DFT results

tetragonal AgIn2 (space group P4/mmm) was studied in LAK, where its formation energy equals -0.02 eV/atom. tetragonal Mg3Sc4Rh (space group P4/mmm) was studied in SevenNet-l3i5 (machine-learned potential), where its shear modulus (Hill average) equals 11.59 GPa, its Young's modulus (Hill average) equals 32.27 GPa, its elastic constant C11 equals 74.72 GPa, its elastic constant C12 equals 44.59 GPa, its elastic constant C13 equals 45.93 GPa and its elastic constant C33 equals 47.31 GPa. Within rev-vdW-DF2, rhombohedral InTe (space group R3m) (ε_biax = -4.5% in the (0001) plane, all other strains zero) is found to have an energy relative to the unstrained cell of 34.49 meV/atom and a mean in-plane stress, positive in tension of -3.645 GPa. Sr2PtPd3 (space group R-3m) was studied in vdW-DF3-opt2, where its computed band gap equals 0.00 eV. monoclinic Ba2GeTe4 (space group P2_1/m) was studied in hybrid DFT (HSE06), where its computed smallest direct gap equals 1.276 eV. Within hybrid DFT (HSE06), Ni2CrS4 (space group I-42m) is found to have a density of states within about 0.4 eV of the Fermi level of 0.578 states/eV per atom. Within DFT (LDA), trigonal Li2HfBr6 (space group P-31m) (remark: without LO-TO splitting) is found to have a highest zone-center phonon of 292 cm-1. tetragonal MnFe5P (space group P4/mmm) was studied in AM05 (remark: doubtful), where its density of states within about 0.2 eV of the Fermi level equals 1.022 states/eV per atom, its spin polarisation near the Fermi level equals -28.71 % and its largest spin moment on one atom equals 2.235 μB. Within hybrid DFT (HSE06), tetragonal BaPb3O4 (space group I4mm) (uniaxial strain ∥ [100]: +0.75%) is found to have a computed smallest direct gap of 3.124 eV. Within MS2, YTeCl (space group P4/nmm) is found to have a hole mass (harmonic mean over directions) of 0.379 m_e. Within DFT (r2SCAN), monoclinic Pt2Cl5F3 (space group Cm) is found to have a lowest optical phonon at the zone centre (negative if imaginary) of 67.63 cm⁻¹. trigonal Na2SnCl6 (space group P-31m) was studied in DFT (r2SCAN), where its formation energy equals -1.55 eV/atom.